amorphous In-Ga-Zn-O (In:Ga:Zn = 1:2:1), Ga atom (bonded to 4 O; to 5 O without the defect; 2.51 Å from the defect) at an O vacancy holding one H (charge -1; as H on metal; the missing O was bonded to 2 In, 1 Ga and 1 Zn; nearest metals Zn at 1.9 Å, In at 2.3 Å, In at 2.3 Å, Ga at 2.5 Å and In at 3.4 Å) | HSE06 on r²SCAN geometries (remark: such values missed their lab check; a learned potential made the glass; it may ionize in a larger cell; metals trap two of the electrons, and in HSE06 such forms are almost never as stable as charge +1) | quadrupole coupling C_Q of ⁷¹Ga: 11.3 MHz
gaseous SiCl(NH2)3, name: triaminochlorosilane | binary-encounter-Bethe (BEB) theory on G0W0 levels//ωB97X-D3(BJ) (remark: not checked against measurements) | total electron-impact ionization cross section at 10 eV: 0.0268 Å² | total electron-impact ionization cross section at 12 eV: 0.610 Å² | total electron-impact ionization cross section at 15 eV: 2.30 Å² | total electron-impact ionization cross section at 20 eV: 5.51 Å² | total electron-impact ionization cross section at 30 eV: 10.2 Å² | total electron-impact ionization cross section at 50 eV: 14.0 Å²
ordered Hf₀.₅Zr₀.₅O₂ (space group Pc, monoclinic), V_O-Hᵢ, on the O site with 2 Hf + 2 Zr neighbours at a mean 2.19 Å, net spin 0 μB at charge -1 and 1 μB at charge -2, in a metastable form at charge -2 | DD-r²SCAN (remark: such values missed their lab check) | vertical photoionization energy (electron release from charge -2): 1.50 eV
reaction Ni(CH₂CHCH₂)* + H* → Ni* + CH₃CHCH₂* on Al-terminated Ni₂Al₃(101̄1) | harmonic transition-state theory on optB88-vdW//rev-vdW-DF2 (remark: the same calculation in rev-vdW-DF2 missed its lab check on barriers; the surface itself rearranges; the saddle is only one stage's, and another may be higher; a lower minimum than the products' lies just after the saddle; DFT didn't follow the whole path) | log10 of the backward rate constant in s⁻¹ (300 °C, per site at unit coverages): 2.4
bare α-quartz SiO₂(0001) closed by siloxane bridges, etch step (*O)2SiF2 + HF(g) + NH3(g) → (*O)SiF3 + *OH + NH3(g) (HF breaking the Si-O back bond, with NH3 as the proton's relay; once the site has reacted with 2 HF), 1.44 nm² cell | HSE06-D3(BJ)//r²SCAN+rVV10 (remark: r2SCAN+rVV10 missed its lab check on barriers; a barrierless path may exist; a better way to the gas may need less; a higher saddle may lie on the way; the saddle covers only a later part of the step) | overall barrier (largest rise from any state to a later one, desorption included): 1.03 eV
intermediate of the gas-phase protolysis Ti(N(CH3)2)3Cp + HI → Ti(N(CH3)2)2CpI + HN(CH3)2, singlet, whose only reacting bonds are the old Ti-N and the new H-N | r²SCAN-D4//ωB97X-D3(BJ) (remark: not checked against measurements) | enthalpy at 298 K relative to the separated reactants: -105.1 kJ/mol
individual Ti atom on the (211) surface of Mo | r²SCAN+rVV10 (remark: the slab's magnetism may be an artefact) | distance to the nearest Mo atom (at its lowest site): 2.52 Å | height above the clean surface's outermost atom (at its lowest site): 1.21 Å | Bader charge (at its lowest site): 0.81 e | magnitude of its Hirshfeld spin moment (at its lowest site): 0.72 μB
ZrSiO₄ in non-crystalline form, one Kr atom | rev-vdW-DF2 on r²SCAN+rVV10 geometries (remark: not checked against measurements; a learned potential made the glass) | solution energy at the lowest site (from the free gas, negative if bound, median over 5 cells): 0.60 eV
platinum dialuminide (space group Fm3̄m, cubic), Ar at a vacancy trap on the Pt sublattice, Ar next to 8 Al | r²SCAN | vibrational energy ħω of Ar in the fixed host (lowest of three modes): 15 meV | vibrational energy ħω of Ar in the fixed host (middle of three modes): 15 meV | vibrational energy ħω of Ar in the fixed host (highest of three modes): 15 meV
ferroelectric orthorhombic hafnium oxide, Sc_Hf center, net spin 2 μB at charge +1 and 1 μB at charge 0 | DD-r²SCAN (remark: the same atoms are lower as another defect) | mass-weighted displacement ΔQ between the charge states (+1/0): 3.35 amu^½ Å | largest displacement of an atom between the charge states (+1/0): 0.17 Å
wurtzite aluminum nitride, Sb_N center, charge -1, spin 1/2, about Cs symmetry, nucleus: Al with 4 N at 1.86 to 1.90 Å, 4.92 Å from the atom with the most spin, mean of 2 alike | PBEsol on HSE06 geometries (remark: the sign means little, as η is near 1) | quadrupole coupling eQVzz/h of ²⁷Al: -1.93 MHz
substitutionally V-doped HfS₂ (P-3m1, 11.1% of Hf sites, 1.7×10²¹ cm⁻³), bulk layered crystal, periodic array of neutral dopants, at the undoped r2SCAN+rVV10 lattice, no spin-orbit coupling | HSE06 on r²SCAN+rVV10 geometries (remark: not checked against measurements; the conduction band edge is ill-defined) | shift on doping of the lowest level into which the conduction band edge splits (majority spin): -1.198 eV | spectral weight of the lowest level into which the conduction band edge splits (majority spin): 18 % | shift on doping of the second-lowest level into which the conduction band edge splits (majority spin): -0.489 eV | spectral weight of the second-lowest level into which the conduction band edge splits (majority spin): 12 % | shift on doping of the third-lowest level into which the conduction band edge splits (majority spin): 0.264 eV | spectral weight of the third-lowest level into which the conduction band edge splits (majority spin): 64 %
adsorbate-free Rh (111) facet, C atom (in C5H4; bonded to 2 C, and to 3 Rh of the surface) of the adsorbed product of the step C5H5* → C5H4* + H* (earlier: Cp is adsorbed alone), coverage 1.01 per nm² | PBEsol ΔSCF on r²SCAN+rVV10 geometries (remark: its lab check passed, but had no case like this; the product may have lower forms) | core-level C 1s binding energy (from the Fermi level, calibrated to one measured line): 284.01 eV
bare anatase TiO₂(001) surface, etch step *TiF2 + HF(g) → *TiF2-F + H (on 1 F) (HF splitting its H-F bond; once the site has reacted with 2 HF), 1.28 nm² cell | rev-vdW-DF2//r²SCAN+rVV10 (remark: not checked against measurements; a barrierless path may exist; a higher saddle may lie on the way; a lower path may exist; the saddle may be that of another motion; the surface is metastable, as it has a lower form) | activation barrier (from the adsorbed state): 1.15 eV | transition-state energy (relative to the separated reactants): 0.48 eV
acid hydrolysis of the Si–Si bond in the silicon cluster model SiH(SiH₃)F-SiH₃ by H₃O⁺ in aqueous solution, 3 further explicit waters, etchant at 1 mol/L, associative path | DLPNO-CCSD(T)/CBS//B3LYP-D4 plus ωB97M-V/SMD solvation (remark: this method missed its lab check; no saddle was found, so a constrained structure stands in for it; probably too high, as the hydronium must stay beside the bond) | Gibbs energy of the first transition state relative to the separated reactants (Si-O forms, 25 °C): 74.4 kJ/mol
the reaction HCOOH* → HCOO* + H* on Ru(10-15) precovered with 5.9 C2H5 per nm², 1.35 nm² cell | r²SCAN+rVV10//rev-vdW-DF2 (remark: the same calculation in rev-vdW-DF2 missed its lab check on clean surfaces' barriers; the layer rearranges into a lower form than its reference; the layer rearranges into a higher form than its reference, and a lower one may exist; the layer has a lower arrangement that the search missed; the search may have missed a lower arrangement of the layer) | reverse activation barrier from the separately adsorbed products: 1.63 eV